DFT results

HSE06 (partly with r2SCAN force constants) + T-matrix and Boltzmann transport predicts that Mn on C's site in 4H-SiC [P63mc] (4H polytype, quasi-cubic (k) C site, charge +2, 3 unpaired electrons, Mn relaxed off the site, like an interstitial beside a vacancy, no free-carrier scattering, 1e20 defects/cm³) (remark: the same calculation in r2SCAN missed its lab check on dopants that give free carriers; the defect's scattering is probably a little low; leaves out scattering by the defect's spin or reorientation; from a small supercell, whose images affect the defect strongly) has a mean phonon-defect scattering rate (2 THz) of 0.79 ns⁻¹, a mean phonon-defect scattering rate (3 THz) of 8.5 ns⁻¹, a mean phonon-defect scattering rate (4 THz) of 220 ns⁻¹, a mean phonon-defect scattering rate (6 THz) of 230 ns⁻¹, a mean phonon-defect scattering rate (8 THz) of 220 ns⁻¹ and a mean phonon-defect scattering rate (12 THz) of 170 ns⁻¹.